DFT results

## S at the asymmetric 52.2° grain boundary (3 -4 0)/(2 -11 10) (Σ75) in fcc Cu, lowest arrangement found, 2.09 solute atoms per nm²
DFT-r2SCAN results
remark: not checked against measurements; the solute changed the boundary's structure
mean solute segregation energy relative to the most stable bulk Cu site (negative for binding): -1.15 eV